AsI₂PbSc in P6̄m2, No. 187 by LDA -> theoretical smallest direct gap 0.889 eV
GeSi₁₁ in C2, No. 5 by r2SCAN -> volume 20 Å³/atom